First-principles data

crystal & symmetry & functional & result & observed \\
\hline
Rb2S5 & C2 & r2SCAN+rVV10 & ρ 2.60 g/cc; energy of cohesion 3.13 eV atom⁻¹ & Rb2S5 (orthorhombic, P212121): density = 2.618 g/cm³ \\
trigonal ZrNbGaC & P-3m1, trigonal & PBE & ρ 6.98 g/cc; energy relative to the most stable decomposition products 11 meV per atom; energy of cohesion 6.56 eV atom⁻¹; DOS at E$_{F}$ 0.30 per eV per atom & - \\
trigonal NaLi$_{3}$(SO$_{4}$)$_{2}$ & P-3, trigonal & r2SCAN & ρ 2.68 g/cc; energy relative to the most stable decomposition products 30 meV per atom; energy of cohesion 4.46 eV atom⁻¹ & - \\
2H-CuAlO2 & P63/mmc & r2SCAN+rVV10 & ρ 5.18 g/cc; energy relative to the most stable decomposition products -20 meV per atom; energy of cohesion 5.72 eV atom⁻¹ & CuAlO2 (delafossite, R-3m): density = 5.06 g/cm³ \\
tetragonal ZrAs$_{2}$ & I4/mmm, tetragonal & r2SCAN & ρ 6.87 g/cc; energy relative to the most stable decomposition products 89 meV per atom; energy of cohesion 4.68 eV atom⁻¹; DOS at E$_{F}$ 0.27 per eV per atom & - \\
K2BiH & Pnma & r2SCAN & ρ 3.56 g/cc; energy relative to the most stable decomposition products 15 meV per atom & - \\
AgScSe2 & P-3m1 & r2SCAN+rVV10 & ρ 6.02 g/cc; energy relative to the most stable decomposition products -4 meV per atom; energy of cohesion 4.48 eV atom⁻¹ & AgScSe2 (orthorhombic, AgErSe2 type, P212121): density = 5.33 g/cm³ (X-ray density) \\
orthorhombic Ta$_{2}$O$_{3}$(C$_{2}$O$_{4}$)$_{2}$ & Cmmm, orthorhombic & r2SCAN+rVV10 & ρ 3.99 g/cc; energy of cohesion 6.52 eV atom⁻¹ & - \\
trigonal Mg$_{2}$HfC$_{2}$ & P-3m1, trigonal & r2SCAN+rVV10 & ρ 6.46 g/cc; energy relative to the most stable decomposition products 285 meV per atom; energy of cohesion 5.31 eV atom⁻¹ & - \\
BaGaO(BO3) & P3 & PBEsol & ρ 4.83 g/cc & - \\
B6Bi & Pm-3m & r2SCAN & ρ 6.09 g/cc; energy relative to the most stable decomposition products 370 meV per atom; energy of cohesion 5.24 eV atom⁻¹; DOS at E$_{F}$ 0.28 per eV per atom & - \\
trigonal K$_{2}$PdC$_{2}$ & P-3m1, trigonal & r2SCAN & ρ 2.91 g/cc; energy of cohesion 4.27 eV atom⁻¹ & - \\
YbNiN & P42/mmc & r2SCAN & ρ 9.75 g/cc; energy of cohesion 4.78 eV atom⁻¹; DOS at E$_{F}$ 0.939 per eV per atom & - \\
tetragonal TcO$_{3}$F & P-42$_{1}$m, tetragonal & r2SCAN+rVV10 & ρ 4.30 g/cc; energy relative to the most stable decomposition products 7 meV per atom; energy of cohesion 4.82 eV atom⁻¹ & - \\
LiTaN2 & I41/amd & r2SCAN+rVV10 & ρ 9.00 g/cc; energy relative to the most stable decomposition products -90 meV per atom; energy of cohesion 6.21 eV atom⁻¹ & - \\
tetragonal CaAlSi & I4$_{1}$md, tetragonal & r2SCAN & ρ 2.39 g/cc; energy relative to the most stable decomposition products 13 meV per atom; energy of cohesion 3.88 eV atom⁻¹; DOS at E$_{F}$ 0.35 per eV per atom & - \\